{"compound": "a-InGaZnO4", "system": "O atom (bonded to 3 In; 3.16 Å from the defect) at an O vacancy (charge +2; the missing O was bonded to 3 In and 1 Ga; nearest metals Ga at 2.2 Å, In at 2.2 Å, In at 2.3 Å, In at 2.6 Å and Ga at 3.4 Å)", "method": "r²SCAN", "remark": "such values missed their lab check; a learned potential made the glass", "C_Q(¹⁷O) [MHz]": 4.17, "asymmetry parameter of the nuclear quadrupole interaction": 0.60}